r2SCAN+D3(BJ) predicts that CFN (Pmmn) (at 1.5 GPa) has an electron effective mass of 0.66 m_0.
DFT-PBEsol gives Cs3NbO4 (Imm2) (+1.5% biaxial strain in the (001) plane, other dimensions held) an electron effective mass of 0.53 m_0.
hybrid DFT (HSE06) gives Tl$_{6}$AlGaPtO$_{8}$ (F$\bar{4}$3m, #216) (remark: doubtful) an electron effective mass of 0.18 m_0.
hybrid DFT (HSE06) gives LiAgCrO$_{4}$ (I$\bar{4}$, #82) an electron effective mass of 2.05 m_0.
HSE06+D3(BJ) predicts that C$_{6}$H$_{4}$S$_{4}$ (P2$_{1}$/c, #14) (under 1.5 GPa) (remark: doubtful) has an electron effective mass of 1.15 m_0.
DFT-PBEsol predicts that Sr9Te2SeC9 (P-62m) has an electron effective mass of 1.24 m_0.
DFT (LDA) gives Li$_{5}$HF$_{4}$ (R$\bar{3}$m, #166) (+1.5% isotropic strain within the (0001) plane) an electron effective mass of 0.74 m_0.
revTPSS gives Cs2InSb (P21/m) (-1% uniaxial strain along [010]) (remark: doubtful) an electron effective mass of 0.98 m_0.
DFT-PBEsol predicts that Ag$_{3}$SO$_{4}$F (P$\bar{4}$3m, #215) (-3.6% isotropic strain within the (001) plane) has an electron effective mass of 0.42 m_0.
DFT-PBEsol gives B$_{4}$P$_{3}$Bi (I$\bar{4}$2m, #121) an electron effective mass of 0.21 m_0.
rSCAN predicts that HfSnPt$_{2}$S$_{8}$ (P2/m, #10) has an electron effective mass of 0.48 m_0.
DFT-PBEsol gives CaIn$_{2}$Te$_{4}$ (I422, #97) (-4.5% isotropic strain within the (001) plane) an electron effective mass of 0.33 m_0.
DFT (LDA) predicts that Ca$_{2}$AuO$_{2}$Cl (R$\bar{3}$m, #166) (biaxially strained by +2% in the (0001) plane, cell otherwise fixed) has an electron effective mass of 0.52 m_0.
GAM gives C$_{26}$H$_{34}$N$_{4}$ (P$\bar{1}$, #2) (under 1 GPa) an electron effective mass of 2.41 m_0.
hybrid DFT (HSE06) predicts that GdCuO$_{2}$ (R$\bar{3}$m, #166) has an electron effective mass of 0.62 m_0.
DFT (r2SCAN) gives MgSn$_{4}$S$_{5}$ (I4/m, #87) an electron effective mass of 0.35 m_0.